DFT results

The (100) surface plane of lithium iron arsenide (LiFeAs) (P4/nmm, #129) (5.6 Å thick) was studied in LDA (remark: doubtful: it includes the strain energy of another functional's geometry), where its surface energy equals 1.69 J/m2.